DFT results

Calculations on HfPdCuGa (F-43m) with vdW-DF2 yield an atomic volume of 17.1 A^3/atom.

Calculations on rhombohedral BiMgLi (R-3m, No. 166) with PET-OMat-S (machine-learned potential) yield an atomic volume of 26.6 A^3/atom.

With r2SCAN+rVV10, we obtain for tetragonal GaMoNbTi (P4mm, No. 99) an atomic volume of 16.1 A^3/atom.

Calculations on In3AlAs2SbP (Cm) with HSE06 yield an atomic volume of 27.8 A^3/atom.

With r2SCAN, we obtain for tetragonal Al3Ni4Nb2Ge3 (I4/mmm, No. 139) (under 5 GPa pressure) an atomic volume of 13.0 A^3/atom.

Calculations on AsAt3 (R-3) (at 6 GPa) with LDA yield an atomic volume of 31.8 A^3/atom.

With GFN1-xTB (tight binding), we obtain for monoclinic AlGa3SbP3 (Pm, No. 6) an atomic volume of 23.4 A^3/atom.

With optPBE-vdW, we obtain for tetragonal SnMnMg (P4/nmm, No. 129) an atomic volume of 20.4 A^3/atom.